LiF (100), ligand transfer F* + Si(CH3)3(OCH3) → OCH3* + SiF(CH3)3, which hands OCH3 to a top Li atom (originally bonded to 5 F), 1.18 nm² cell by r2SCAN+rVV10 → O-Li distance at the transition state (a bond that the reaction forms) 1.88 Å, Si-F distance at the transition state (a bond that the reaction forms) 1.70 Å, Si-O distance at the transition state (a bond that the reaction breaks) 2.69 Å, F-Li distance at the transition state (a bond that the reaction breaks) 2.16 Å, lower bound on the transition state's imaginary frequency 62 cm-1